Calculated properties

formula	space group	system	measured	functional	remark	result
SnS	Cmcm	-	SnS (Pnma): cohesive energy = 682 kJ/mol (heats of formation); SnS (herzenbergite, Pnma): density = 5.197 g/cm³ (calculated from X-ray cell)	r2SCAN+rVV10	-	D_calc 4.38 g cm⁻³; energy above the convex hull of competing phases 235 meV per atom; E_coh 3.56 eV per atom; density of states at the Fermi level 0.10 per eV per atom
TlIn3	Pm-3m	-	-	r2SCAN meta-GGA	-	D_calc 8.34 g cm⁻³; energy above the convex hull of competing phases 39 meV per atom; E_coh 2.30 eV per atom; density of states at the Fermi level 0.44 per eV per atom
manganese oxide Mn₅O₈	C2/m	-	-	r2SCAN meta-GGA	without scattering by spins	phononic thermal conductivity κph parallel to the crystallographic a axis at room temperature from the BTE at the r2SCAN level 9.55 W m⁻¹ K⁻¹; b-axis lattice thermal conductivity at room temperature from the Boltzmann transport equation with r2SCAN 14.14 W m⁻¹ K⁻¹; c-axis κ_lat at room temperature from first-principles Boltzmann transport (r²SCAN) 14.65 W m⁻¹ K⁻¹; average lattice thermal conductivity κL at room temperature without isotope scattering (Boltzmann transport equation, r2SCAN) 12.42 W m⁻¹ K⁻¹; largest eigenvalue of κ_lat (r2SCAN, phonon BTE, T = 300 K) 14.73 W m⁻¹ K⁻¹
magnesium iron chromium oxide MgFeCrO₄	Imma	-	-	HSE06 hybrid DFT	with a line 88% as strong at 437 cm⁻¹	HSE06 frequency of the most intense IR mode 353 cm⁻¹
titanium nitride Ti₄N₃	R3̄m	-	-	linear response in r2SCAN	-	electron-phonon interaction constant λ 0.50
magnesium cadmium sulfide Mg₅CdS₆	P31m	temperature: 600, bands: hse06, doping: 21	-	Boltzmann transport at a constant relaxation time (r2SCAN's bands fitted to HSE06's, with spin-orbit coupling)	-	maximum p-type power factor at 600 K (τ = 10 fs) 32.7 μW/(cm K²); maximum p-type power factor along the best axis at 600 K (τ = 10 fs) 33.9 μW/(cm K²); p-type power factor anisotropy at 600 K (best-axis peak over worst-axis value at the same doping) 1.1
PdTeIBr	P1̄	-	-	r2SCAN+rVV10	-	phononic thermal conductivity κph parallel to the crystallographic a axis at room temperature from the BTE at the r2SCAN level 1.77 W m⁻¹ K⁻¹; b-axis lattice thermal conductivity at room temperature from the Boltzmann transport equation with r2SCAN 1.85 W m⁻¹ K⁻¹; c-axis κ_lat at room temperature from first-principles Boltzmann transport (r²SCAN) 0.79 W m⁻¹ K⁻¹; phonon mean-free-path at a normalised accumulated thermal conductivity of 0.5 at room temperature (Peierls–Boltzmann equation, r²SCAN) 14.2 nm; average lattice thermal conductivity κL at room temperature without isotope scattering (Boltzmann transport equation, r2SCAN) 1.44 W m⁻¹ K⁻¹; Γ_4ph/Γ_total of heat-carrying phonons at room temperature (r2SCAN, BTE) 10.0 %
mercury zinc lead antimonide HgZnPb₂Sb₄	I4̄	-	-	r2SCAN+rVV10	-	D_calc 7.09 g cm⁻³; energy above the convex hull of competing phases 114 meV per atom; E_coh 2.40 eV per atom; density of states at the Fermi level 0.119 per eV per atom
vanadium aluminum boride V₂AlB₆	P6/mmm	-	-	r2SCAN meta-GGA	-	modulus of rigidity (G) 192 GPa; Young's modulus E 458 GPa
CaCo2Ga3	Cmcm	-	-	r2SCAN+DMFT at 600 K with a fixed double counting, paramagnetic, with an assumed rate for phonons	with mostly assumed scattering	ρ_DMFT(600 K) 77 μΩ·cm
ordered Cd₀.₇₅Zn₀.₂₅Se	P4̄3m	-	-	HSEsol	-	ΔHf -0.8 eV per atom
In₂GeS	I4̄2d	-	-	AMSET without the carriers' screening of phonons (r2SCAN's bands fitted to HSE06's, with spin-orbit coupling)	-	relative contribution of polar optical phonons to hole scattering in the pure crystal at 600 K 88 %; AMSET peak σS² along the most favorable axis divided by σS² along the least favorable axis at equal p-type doping and 600 K 1.3; (S²σ)_max for hole doping along the highest-PF axis (AMSET, T = 600 K) 44.6 μW/(cm K²); hole conductivity σp from AMSET (10¹⁹ holes/cm³, 600 K) 18 S/cm; AMSET carrier mobility at a p-type doping level of 10¹⁹ cm⁻³ and T = 600 K 11 cm² V⁻¹ s⁻¹
MgTi2O4	I41/a	-	-	r2SCAN+U	-	net magnetic moment μ 0.0 μB per atom
rhodium zinc silicide Rh₄ZnSi₂	P4/mmm	(1 1 3) surface	-	r2SCAN meta-GGA	-	vacuum work function 4.7 eV
Ga-jadeite (NaGaSi₂O₆)	-	-	-	r2SCAN meta-GGA	-	largest eigenvalue of κ_lat (r2SCAN, phonon BTE, T = 300 K) 9.30 W m⁻¹ K⁻¹; κL(isotopically pure)/κL(natural) − 1 (r2SCAN, 300 K) 0.32 %
lanthanum yttrium oxide La₃YO₆	Ia3̄	temperature: 300, grain: 20, mass of: Y, mass: 45.0	-	Boltzmann equation in r2SCAN, with Y's mass set to 45	-	average lattice thermal conductivity at room temperature for a grain size of 20 nm (BTE, r2SCAN, atomic mass of one element modified) 2.02 W m⁻¹ K⁻¹
ThOS	P4/nmm	-	-	HSE06 hybrid DFT	-	phonon thermal conductivity in the direction of highest conductivity at room temperature from HSE06 Boltzmann transport calculations 12.67 W m⁻¹ K⁻¹
intermetallic Ba₇LaRh₃	Cm	-	-	r2SCAN meta-GGA	-	electrical resistivity of a square nanowire 8 nm wide at room temperature (r2SCAN, with any SOC correction) 87.7 μΩ·cm; electron transport relaxation time τtr at room temperature (Drude model, r2SCAN, incl. any SOC correction) 19.6 fs; phonon-limited resistivity at 77 K from the Ziman formula (r2SCAN, including any spin-orbit correction) 12.42 μΩ·cm; Drude plasma frequency from r2SCAN, SOC-corrected where applicable 2.17 eV; temperature coefficient of the phonon-limited resistivity at room temperature (r2SCAN, with any spin-orbit correction) 0.338 % per K; ratio of the resistivity along the least conductive direction to that along the most conductive 1.39
titanium vanadium tin carbide TiVSnC	P6₃mc	-	-	r2SCAN meta-GGA	-	volume 14 Å³/atom
hafnium titanium nitride HfTi₂N₄	Cmcm	gap: HSE06, wavelength: 193, period: 100, width: 30, height: 150	-	an index that was given by hand	with an index that was given by hand	wire grid polarizer contrast ratio at 193 nm 24.4 dB; wire-grid transmission for the passed polarisation at 193 nm 28 %; film RI at 193 nm 1.87; thin-film extinction coefficient (k) at λ = 193 nm 1.74
neodymium thulium telluride NdTmTe₃	Pnma	-	-	r2SCAN+rVV10	-	ΔHf -1.6 eV per atom
copper magnesium iron oxide Cu₃MgFe₂O₈	C2/m	temperature: 300, grain: 20	-	Boltzmann equation in r2SCAN+U	without scattering by electrons or spins	Tr(κph)/3 at room temperature from the phonon Boltzmann equation at the r2SCAN+U level 17.70 W m⁻¹ K⁻¹; smallest principal value of the lattice thermal conductivity tensor at room temperature from the Boltzmann transport equation with r²SCAN+U 14.80 W m⁻¹ K⁻¹; κ_lat anisotropy ratio (max/min) at room temperature from BTE calculations using r2SCAN with a Hubbard U correction 1.31; average κ_lat (r2SCAN+U, 300 K, grain size 20 nm) 5.37 W m⁻¹ K⁻¹
A15 Mo₃Al	Pm3̄n	start: PBEsol	-	G₀W₀@PBEsol	-	G0W0/PBEsol hot-electron lifetime at 2 eV 9.9 fs; electron inelastic mean free path at 2 eV (G0W0 on top of PBEsol) 3.7 nm; hole lifetime at 2 eV (G0W0 on PBEsol) 10.2 fs; hot-hole inelastic scattering length at 2 eV by G0W0 starting from PBEsol 3.1 nm; electron inelastic mean free path at 5 eV (G0W0 on top of PBEsol) 1.1 nm
As₂OS₂	P4/nmm	(2 0 1) surface	-	r2SCAN+rVV10	perhaps lowered by a distortion	surface energy per unit area 0.2 J/m^2
hexagonal La₂O₃	-	-	-	r2SCAN+rVV10	-	modulus of rigidity (G) 46 GPa; Young's modulus E 122 GPa
calcium molybdenum oxide Ca₃Mo₂O₇	Cmc2₁	-	-	r2SCAN meta-GGA	-	maximum on-site magnetic moment 0.87 μ_B; magnetization 0.00 T; energy of the lowest non-ferromagnetic order relative to the ferromagnetic state -117 meV per magnetic atom
Sn5Se4	P21/c	-	-	r2SCAN+rVV10	-	modulus of rigidity (G) 11 GPa; Young's modulus E 28 GPa
Cd3Te2S	Cc	-	-	HSE06 hybrid DFT	-	calculated direct gap Eg^dir 1.49 eV; D_calc 5.45 g cm⁻³; energy above the convex hull of competing phases 22 meV per atom
Bi₂Ge₂S₅	P3̄m1	-	-	the Bethe-Salpeter equation for an X-ray absorption spectrum (on r2SCAN's bands)	-	BSE absorption cross-section at the first S K-edge peak 0.47 Mb
V₃SiN	Cmcm	-	-	r2SCAN meta-GGA	-	net magnetic moment μ 0.0 μB per atom
CsDyZnTe3	Cmcm	-	-	r2SCAN meta-GGA	-	largest eigenvalue of κ_lat (r2SCAN, phonon BTE, T = 300 K) 1.46 W m⁻¹ K⁻¹
Mg₂Ge₃O₈	P4₃32	element: O	-	harmonic phonons in HSE06 (as a correction to r2SCAN's)	-	rms vibrational amplitude of oxygen along a single axis at 0 K with the HSE06 hybrid functional 0.0513 Å; rms vibrational amplitude of oxygen along a single axis at 298 K with the HSE06 hybrid functional 0.072 Å